Simulation summary

Q: What does rev-vdW-DF2 give for the band of the Si-Si stretch of Si bonded to three C and Si (mixed with the motion of the slab's own bonds; one mode per cell) at the reacting site after the step SiMe3Cl → SiMe3* + Cl* on unpassivated Si(100) reconstructed into asymmetric dimers with p(2×2) periodicity (cell area 1.2 nm²) (remark: the product may have lower forms)?
A: The d_avg of the bonds involved in the stretching mode is 2.358 Å.